DFT results

Task: estimate the PBEsol + non-self-consistent spin-orbit coupling on rescaled r2SCAN geometries result for a freestanding 1.86 nm thick membrane with (101) surface orientation, made of Ru2Al3 (I4/mmm, #139) (31 atomic layers, symmetric Al termination, as-cut d_12 = 0.58 Å to the subsurface Al layer, T = 300 K, I ∥ [010]) (remark: not checked against measurements).
Answer: width-normalized ballistic conductance 12.5 G₀/nm, specific ballistic conductance G_b/A 0.520 ×10¹⁵ S/m², ballistic conductance per area normalized to the bulk value 1.06 and electrical conductivity normalized to the bulk value for the same constant relaxation time 0.716

Task: estimate the DFT-r2SCAN result for a freestanding 0.69 nm thick membrane with (010) surface orientation, made of PdSi (Pnma, #62) (4-layer slab at 300 K, current in the [100] direction) (remark: not checked against measurements).
Answer: ballistic electrical conductance per unit width with a rigid -0.2 eV shift of the Fermi level 4.46 G₀/nm, ballistic electrical conductance per unit width with a rigid -0.1 eV shift of the Fermi level 4.90 G₀/nm, ballistic electrical conductance per unit width with a rigid +0.1 eV shift of the Fermi level 4.98 G₀/nm and ballistic electrical conductance per unit width with a rigid +0.2 eV shift of the Fermi level 4.83 G₀/nm

Q: What does PBEsol on rescaled r2SCAN geometries give for a freestanding 3.14 nm thick membrane with (001) surface orientation, made of IrSi (Pnma, #62) (40 atomic planes, Si termination top and bottom, bulk-truncated d_12(Si–Ir) = 0.89 Å, 300 K, I ∥ [100]) (remark: not checked against measurements)?
A: The ballistic electrical conductance per unit width with a rigid -0.2 eV shift of the Fermi level is 8.48 G₀/nm, the ballistic electrical conductance per unit width with a rigid -0.1 eV shift of the Fermi level is 6.68 G₀/nm, the ballistic electrical conductance per unit width with a rigid +0.1 eV shift of the Fermi level is 5.56 G₀/nm and the ballistic electrical conductance per unit width with a rigid +0.2 eV shift of the Fermi level is 5.60 G₀/nm.

Task: estimate the DFT-r2SCAN result for a freestanding 0.68 nm thick membrane with (11-20) surface orientation, made of Ru (P63/mmc, #194) (slab of 5 atomic layers, ordered F adlayer (5 atoms/nm²) on the top surface, 300 K, transport along [1-100]) (remark: not checked against measurements; magnetic here, unlike the bulk, perhaps spuriously; functionals differ widely on its moments).
Answer: width-normalized ballistic conductance 5.52 G₀/nm, specific ballistic conductance G_b/A 0.631 ×10¹⁵ S/m², ballistic conductance per area normalized to the bulk value 0.449, electrical conductivity normalized to the bulk value for the same constant relaxation time 0.142, majority-spin fraction of the ballistic conductance 52 % and G_bal/G_bal,clean along the same crystal direction 0.909

Task: estimate the PBEsol on rescaled r2SCAN geometries result for a free-standing 0.21 nm thick (110) film of OsSi (Pm-3m) (1 atomic layer, 300 K, current along [001]) (remark: not checked against measurements).
Answer: width-normalized ballistic conductance 4.65 G₀/nm, specific ballistic conductance G_b/A 1.74 ×10¹⁵ S/m², ballistic conductance per area normalized to the bulk value 3.90, electrical conductivity normalized to the bulk value for the same constant relaxation time 2.10 and majority-spin fraction of the ballistic conductance 36 %

Task: estimate the PBEsol + non-self-consistent spin-orbit coupling on rescaled r2SCAN geometries result for a freestanding 1.88 nm thick membrane with (110) surface orientation, made of PtAl2 (Fm-3m, #225) (9-layer slab at 300 K, current in the [001] direction) (remark: not checked against measurements).
Answer: width-normalized ballistic conductance 15.1 G₀/nm, specific ballistic conductance G_b/A 0.623 ×10¹⁵ S/m², ballistic conductance per area normalized to the bulk value 0.717 and electrical conductivity normalized to the bulk value for the same constant relaxation time 0.459

Task: estimate the PBEsol on rescaled r2SCAN geometries result for a freestanding 1.01 nm thick membrane with (110) surface orientation, made of Nb3Al (Pm-3n, #223) (11 atomic planes, Nb termination top and bottom, bulk-truncated d_12(Nb–Al) = 0.92 Å, 300 K, I ∥ [1-10]) (remark: not checked against measurements; functionals differ widely on its moments).
Answer: width-normalized ballistic conductance 8.59 G₀/nm, specific ballistic conductance G_b/A 0.663 ×10¹⁵ S/m², ballistic conductance per area normalized to the bulk value 0.667 and electrical conductivity normalized to the bulk value for the same constant relaxation time 0.525

Q: What does DFT-r2SCAN give for a free-standing 1.45 nm thick (010) film of PtSi (Pnma) (8 atomic layers, 300 K, current along [100]) (remark: not checked against measurements)?
A: The ballistic electrical conductance per unit width with a rigid -0.2 eV shift of the Fermi level is 7.88 G₀/nm, the ballistic electrical conductance per unit width with a rigid -0.1 eV shift of the Fermi level is 7.75 G₀/nm, the ballistic electrical conductance per unit width with a rigid +0.1 eV shift of the Fermi level is 8.23 G₀/nm and the ballistic electrical conductance per unit width with a rigid +0.2 eV shift of the Fermi level is 7.27 G₀/nm.

Q: What does DFT-PBEsol give for a freestanding 0.68 nm thick membrane with (111) surface orientation, made of Pt (Fm-3m, #225) (slab of 3 atomic layers, ordered H adlayer (7.5 atoms/nm²) on the top surface, 300 K, transport along [1-21]) (remark: not checked against measurements)?
A: The ballistic electrical conductance per unit width with a rigid -0.2 eV shift of the Fermi level is 14.0 G₀/nm, the ballistic electrical conductance per unit width with a rigid -0.1 eV shift of the Fermi level is 13.9 G₀/nm, the ballistic electrical conductance per unit width with a rigid +0.1 eV shift of the Fermi level is 13.6 G₀/nm and the ballistic electrical conductance per unit width with a rigid +0.2 eV shift of the Fermi level is 12.5 G₀/nm.

Task: estimate the RPBE on rescaled r2SCAN geometries result for a free-standing 1.19 nm thick (111) film of Au (Fm-3m) (5 atomic layers, with 6.8 N atoms/nm² adsorbed in an ordered layer on the top face, 300 K, current along [10-1]) (remark: not checked against measurements).
Answer: width-normalized ballistic conductance 7.95 G₀/nm, specific ballistic conductance G_b/A 0.509 ×10¹⁵ S/m², ballistic conductance per area normalized to the bulk value 0.583, electrical conductivity normalized to the bulk value for the same constant relaxation time 0.381 and G_bal/G_bal,clean along the same crystal direction 0.561

Q: What does PBEsol on rescaled r2SCAN geometries give for a freestanding 4.1 nm thick membrane with (001) surface orientation, made of TaAs (I41md, #109) (28-atomic-layer slab, asymmetrically terminated, topmost layer Ta, 300 K, J ∥ lower-σ in-plane <100> axis) (remark: not checked against measurements; the relaxation wasn't fully converged)?
A: The ballistic electrical conductance per unit width with a rigid -0.2 eV shift of the Fermi level is 15.0 G₀/nm, the ballistic electrical conductance per unit width with a rigid -0.1 eV shift of the Fermi level is 13.1 G₀/nm, the ballistic electrical conductance per unit width with a rigid +0.1 eV shift of the Fermi level is 6.58 G₀/nm and the ballistic electrical conductance per unit width with a rigid +0.2 eV shift of the Fermi level is 6.39 G₀/nm.

Task: estimate the PBEsol + non-self-consistent spin-orbit coupling on rescaled r2SCAN geometries result for a freestanding 3.92 nm thick membrane with (0001) surface orientation, made of Ta2N (P-3m1, #164) (24 atomic planes, Ta termination top and bottom, bulk-truncated d_12(Ta–N) = 1.26 Å, 300 K, I ∥ [1-100]) (remark: not checked against measurements).
Answer: width-normalized ballistic conductance 24.2 G₀/nm, specific ballistic conductance G_b/A 0.481 ×10¹⁵ S/m², ballistic conductance per area normalized to the bulk value 0.730 and electrical conductivity normalized to the bulk value for the same constant relaxation time 0.600

Q: What does PBEsol on rescaled r2SCAN geometries give for a freestanding 1.22 nm thick membrane with (100) surface orientation, made of PtAl (P213, #198) (10-atomic-layer slab, both sides Al/Pt-terminated and cleaved 0.92 Å above the next Al/Pt plane, top side covered by an ordered O overlayer (4.2 atoms nm⁻²), at 300 K, current parallel to the more conductive in-plane <100> axis) (remark: not checked against measurements)?
A: The width-normalized ballistic conductance is 3.88 G₀/nm, the specific ballistic conductance G_b/A is 0.247 ×10¹⁵ S/m², the ballistic conductance per area normalized to the bulk value is 1.18, the electrical conductivity normalized to the bulk value for the same constant relaxation time is 0.819 and the G_bal/G_bal,clean along the same crystal direction is 0.759.

Task: estimate the PBEsol on rescaled r2SCAN geometries result for a freestanding 0.91 nm thick membrane with (112) surface orientation, made of Al3Ti (I4/mmm, #139) (D0₂₂ (tI8) phase, 4-atomic-layer film, temperature 300 K, current flowing along [1-10]) (remark: not checked against measurements; functionals differ widely on its moments).
Answer: width-normalized ballistic conductance 4.31 G₀/nm, specific ballistic conductance G_b/A 0.365 ×10¹⁵ S/m², ballistic conductance per area normalized to the bulk value 0.746 and electrical conductivity normalized to the bulk value for the same constant relaxation time 0.407

Task: estimate the RPBE on rescaled r2SCAN geometries result for a freestanding 1.16 nm thick membrane with (110) surface orientation, made of Al2Sc (Fd-3m, #227) (9 atomic layers thick, Al-terminated top and bottom, current in the [001] direction at 300 K) (remark: not checked against measurements).
Answer: ballistic electrical conductance per unit width with a rigid -0.2 eV shift of the Fermi level 8.41 G₀/nm, ballistic electrical conductance per unit width with a rigid -0.1 eV shift of the Fermi level 7.71 G₀/nm, ballistic electrical conductance per unit width with a rigid +0.1 eV shift of the Fermi level 4.80 G₀/nm and ballistic electrical conductance per unit width with a rigid +0.2 eV shift of the Fermi level 6.13 G₀/nm

Task: estimate the DFT-r2SCAN result for a freestanding 1.1 nm thick membrane with (100) surface orientation, made of CuAl2 (I4/mcm, #140) (atomic layers: 11, termination: Al on both faces, as-cut spacing to next Al layer: 1.09 Å, adsorbate: ordered Cl on top face, coverage: 3.5 atoms/nm², temperature: 300 K, transport direction: [010]) (remark: not checked against measurements; partly reconstructed from the ideal cut).
Answer: ballistic electrical conductance per unit width with a rigid -0.2 eV shift of the Fermi level 9.51 G₀/nm, ballistic electrical conductance per unit width with a rigid -0.1 eV shift of the Fermi level 10.1 G₀/nm, ballistic electrical conductance per unit width with a rigid +0.1 eV shift of the Fermi level 9.25 G₀/nm and ballistic electrical conductance per unit width with a rigid +0.2 eV shift of the Fermi level 9.67 G₀/nm

Task: estimate the PBEsol + non-self-consistent spin-orbit coupling on rescaled r2SCAN geometries result for a freestanding 0.47 nm thick membrane with (110) surface orientation, made of HfSi2 (Cmcm, #63) (8 atomic layers, symmetric Si termination, as-cut d_12 = 0.38 Å to the subsurface Si layer, T = 300 K, I ∥ [001]) (remark: not checked against measurements).
Answer: width-normalized ballistic conductance 4.45 G₀/nm, specific ballistic conductance G_b/A 0.733 ×10¹⁵ S/m², ballistic conductance per area normalized to the bulk value 1.76 and electrical conductivity normalized to the bulk value for the same constant relaxation time 1.35

Task: estimate the PBEsol on rescaled r2SCAN geometries result for a free-standing 1.06 nm thick (100) film of TiN (Fm-3m) (5 atomic layers, with 5.6 F atoms/nm² adsorbed in an ordered layer on the top face, 300 K, current along [011]) (remark: not checked against measurements).
Answer: width-normalized ballistic conductance 15.5 G₀/nm, specific ballistic conductance G_b/A 1.14 ×10¹⁵ S/m², ballistic conductance per area normalized to the bulk value 0.898, electrical conductivity normalized to the bulk value for the same constant relaxation time 0.780 and G_bal/G_bal,clean along the same crystal direction 0.876

Q: What does PBEsol + non-self-consistent spin-orbit coupling on rescaled r2SCAN geometries give for a freestanding 1.14 nm thick membrane with (110) surface orientation, made of WSi2 (I4/mmm, #139) (slab of 5 atomic layers, ordered H adlayer (5.6 atoms/nm²) on the top surface, 300 K, transport along [1-1-1]) (remark: not checked against measurements)?
A: The width-normalized ballistic conductance is 6.02 G₀/nm, the specific ballistic conductance G_b/A is 0.411 ×10¹⁵ S/m², the ballistic conductance per area normalized to the bulk value is 2.51, the electrical conductivity normalized to the bulk value for the same constant relaxation time is 1.30 and the G_bal/G_bal,clean along the same crystal direction is 1.02.

Task: estimate the RPBE on rescaled r2SCAN geometries result for a free-standing 0.62 nm thick (110) film of CoSi (P213) (12 atomic layers, both faces Si-terminated and cut 0.58 Å above the next Co/Si layer, with 3.7 Cl atoms/nm² adsorbed in an ordered layer on the top face, 300 K, current along [001]) (remark: not checked against measurements; functionals differ widely on its moments).
Answer: ballistic electrical conductance per unit width with a rigid -0.2 eV shift of the Fermi level 2.21 G₀/nm, ballistic electrical conductance per unit width with a rigid -0.1 eV shift of the Fermi level 2.63 G₀/nm, ballistic electrical conductance per unit width with a rigid +0.1 eV shift of the Fermi level 2.46 G₀/nm and ballistic electrical conductance per unit width with a rigid +0.2 eV shift of the Fermi level 2.26 G₀/nm

Q: What does DFT-r2SCAN give for a freestanding 5.06 nm thick membrane with (110) surface orientation, made of NiAl (Pm-3m, #221) (25-layer slab at 300 K, current in the [001] direction) (remark: not checked against measurements)?
A: The width-normalized ballistic conductance is 59.2 G₀/nm, the specific ballistic conductance G_b/A is 0.906 ×10¹⁵ S/m², the ballistic conductance per area normalized to the bulk value is 0.917 and the electrical conductivity normalized to the bulk value for the same constant relaxation time is 0.809.

Task: estimate the DFT-r2SCAN result for a free-standing 2.96 nm thick (110) film of Rh (Fm-3m) (22 atomic layers, 300 K, current along [1-10]) (remark: not checked against measurements; magnetic here, unlike the bulk, perhaps spuriously; functionals differ widely on its moments).
Answer: ballistic electrical conductance per unit width with a rigid -0.2 eV shift of the Fermi level 67.1 G₀/nm, ballistic electrical conductance per unit width with a rigid -0.1 eV shift of the Fermi level 68.4 G₀/nm, ballistic electrical conductance per unit width with a rigid +0.1 eV shift of the Fermi level 68.1 G₀/nm and ballistic electrical conductance per unit width with a rigid +0.2 eV shift of the Fermi level 67.9 G₀/nm

Task: estimate the PBEsol on rescaled r2SCAN geometries result for a free-standing 1.41 nm thick (100) film of Mo3Si (Pm-3n) (11 atomic layers, both faces Mo/Si-terminated, 300 K, current along the more conductive in-plane <100> axis) (remark: not checked against measurements).
Answer: ballistic electrical conductance per unit width with a rigid -0.2 eV shift of the Fermi level 11.1 G₀/nm, ballistic electrical conductance per unit width with a rigid -0.1 eV shift of the Fermi level 12.6 G₀/nm, ballistic electrical conductance per unit width with a rigid +0.1 eV shift of the Fermi level 13.0 G₀/nm and ballistic electrical conductance per unit width with a rigid +0.2 eV shift of the Fermi level 12.9 G₀/nm

Task: estimate the RPBE on rescaled r2SCAN geometries result for a freestanding 1.1 nm thick membrane with (100) surface orientation, made of AuAl2 (Fm-3m, #225) (7 atomic layers thick, Al-terminated top and bottom, current in the [011] direction at 300 K) (remark: not checked against measurements).
Answer: width-normalized ballistic conductance 10.7 G₀/nm, specific ballistic conductance G_b/A 0.743 ×10¹⁵ S/m², ballistic conductance per area normalized to the bulk value 1.06 and electrical conductivity normalized to the bulk value for the same constant relaxation time 0.909